{"compound": "barium lanthanum gallium oxide BaLaGaO4", "space_group": "I4mm", "method": "DFT-PBE", "lattice parameter along the a axis [Å]": 3.971, "lattice parameter c [Å]": 13.00, "mass density [g/cm³]": 6.642, "mean nearest-neighbour distance [Å]": 2.182, "minimum first-shell coordination distance d_min of O [Å]": 1.989}
{"compound": "ZrSnSe2Te2", "system": "sheet", "method": "rev-vdW-DF2", "density of states within about 0.2 eV of the Fermi energy [states/eV per atom]": 0.297}
{"compound": "zinc-blende Si0.5Ge0.5", "method": "MACE-MPA-0 (machine-learned potential)", "bulk modulus K [GPa]": 75}
{"compound": "Hf2GeSiO8", "space_group": "I-4", "system": "at 6 GPa", "method": "DFT-PBEsol", "computed band gap [eV]": 4.64}
{"compound": "AlB5P6", "space_group": "P-6m2", "method": "DFT (LDA)", "remark": "doubtful: it includes the strain energy of another functional's geometry", "enthalpy of formation [eV atom⁻¹]": 0.38}
{"compound": "Li2SbVO6", "space_group": "R-3", "method": "DFT-PBEsol", "elastic constant C13 [GPa]": 115.2, "elastic constant C33 [GPa]": 268.0, "elastic constant C44 [GPa]": 114.8, "isotropic Poisson ratio (VRH)": 0.238, "aggregate compressional wave velocity VP [km/s]": 7.757, "transverse wave speed cT in a polycrystalline solid [km/s]": 4.547}
{"compound": "ordered Nb0.75Ta0.25C", "space_group": "R-3m", "method": "PET-OMat-S (machine-learned potential)", "remark": "without LO-TO splitting", "ω_max(Γ) [cm^-1]": 638}
{"compound": "Sn3Si4Ge7", "space_group": "R3m", "system": "+1% biaxial strain in the (0001) plane", "method": "GFN1-xTB (tight binding)", "volume per atom [Å^3/atom]": 25.4}
{"compound": "RhO2", "space_group": "Fm-3m", "method": "DFT (r2SCAN)", "remark": "doubtful: it includes the strain energy of another functional's geometry", "E − E_rutile [meV per atom]": 336.5}
{"compound": "cobalt platinum nickel silicide CoPt2NiSi4", "space_group": "Pm", "method": "DFT (r2SCAN)", "density of states within about 0.2 eV of the Fermi energy [states/eV per atom]": 0.280}
{"compound": "cesium copper nickel fluoride Cs4Cu3NiF12", "space_group": "Im-3m", "method": "PBE+U", "lattice parameter along the a axis [Å]": 8.514}
{"compound": "ordered Cs0.5K0.5NiF3", "space_group": "P4/mmm", "method": "DFT (r2SCAN)", "net spin moment [μB per atom]": 0.00}